First-principles data

formula & case & functional & remark & shortest edge of the pseudocubic cell [Å] & middle edge of the pseudocubic cell [Å] & longest edge of the pseudocubic cell [Å] \\
\hline
calcium and tantalum co-doped tetragonal-phase Hf0.5Zr0.5O2 (P42/nmc), at 3.12% and 6.25% of cation sites, respectively & cell and ions relaxed to zero stress, single Zr15Hf14Ta2CaO64 SQS cell & r²SCAN+rVV10 & not checked against measurements; the tetragonal cell is distorted, and is tetragonal only on average & 5.088 & 5.094 & 5.160 \\
polar orthorhombic (Pca21) HfO2 with La on 6.25% of the cation sites and Nb on 6.25% of the cation sites & clamped to the polar phase's (001) plane at 0% biaxial strain, in its own lowest orientation, one quasi-random Hf28La2Nb2O64 cell & LDA & not checked against measurements & 5.017 & 5.034 & 5.203 \\
polar Pca2₁ Hf0.5Zr0.5O2 containing Sr on 6.25% of cation sites together with compensating O-site vacancies on 3.12% of O sites & coherent with the (111) plane of the polar phase at 0% biaxial strain, in its own most stable orientation, one SQS supercell (Hf15Zr15Sr2O62) & r²SCAN+rVV10 & not checked against measurements & 5.047 & 5.114 & 5.272 \\
monoclinic (P21/c) Hf0.5Zr0.5O2 with Ba on 6.25% of the cation sites and W on 6.25% of the cation sites & stress-free, one quasi-random Hf14Zr14Ba2W2O64 cell & LDA & not checked against measurements & 5.120 & 5.182 & 5.294 \\
polar Pca2₁ Hf0.5Zr0.5O2 containing Al on 12.5% of cation sites together with compensating O-site vacancies on 3.12% of O sites & coherent with the (001) plane of the polar phase at -2% biaxial strain, in its own most stable orientation, one SQS supercell (Hf14Zr14Al4O62) & GGA-PBEsol & not checked against measurements & 4.895 & 5.113 & 5.215 \\
P21/c HfO2 with 3.12% of the cations replaced by Be, charge-balanced by O vacancies at 1.56% site concentration & coherent with the (111) plane of the polar phase at -2% biaxial strain, in its own most stable orientation, one SQS supercell (Hf31BeO63) & r²SCAN+rVV10 & not checked against measurements; the monoclinic phase is strongly distorted & 5.042 & 5.122 & 5.301 \\
Sc-doped Pbcn HfO2 (6.25 cat.% Sc) with compensating O vacancies on 1.56% of O sites & coherent with the (001) plane of the polar phase at -1% biaxial strain, in its own most stable orientation, one SQS supercell (Hf30Sc2O63) & GGA-PBEsol & not checked against measurements & 4.967 & 5.169 & 5.640 \\
strontium-doped tetragonal ZrO2 (P42/nmc), 3.12% of cation sites, with O vacancies on 1.56% (compensating) plus 1.56% (uncompensated) of O sites & cell and ions relaxed to zero stress, single Zr31SrO62 SQS cell & HSE & not checked against measurements & 5.093 & 5.093 & 5.192 \\
antipolar orthorhombic (Pbca) HfO2 with Sn on 6.25% of the cation sites & clamped to the polar phase's (111) plane at +2% biaxial strain, in its own lowest orientation, one quasi-random Hf30Sn2O64 cell & GGA-PBEsol & not checked against measurements & 5.046 & 5.085 & 5.265 \\
HfO2 + 3.12 at.% Sr + 6.25 at.% Ta (cation basis), orthorhombic Pbca, antipolar & cell and ions relaxed to zero stress, single Hf29Ta2SrO64 SQS cell & GGA-PBEsol & not checked against measurements & 5.000 & 5.057 & 5.224 \\
polar orthorhombic (Pca21) ZrO2 with Be on 3.12% of the cation sites and compensating vacancies on 1.56% of the O sites & clamped to the polar phase's (111) plane at 0% biaxial strain, in its own lowest orientation, one quasi-random Zr31BeO63 cell & r²SCAN+rVV10 & not checked against measurements & 5.065 & 5.074 & 5.275 \\
polar Pca2₁ ZrO2 containing Zn on 3.12% of cation sites together with compensating O-site vacancies on 1.56% of O sites & coherent with the (111) plane of the polar phase at +2% biaxial strain, in its own most stable orientation, one SQS supercell (Zr31ZnO63) & r²SCAN & not checked against measurements & 5.111 & 5.135 & 5.338 \\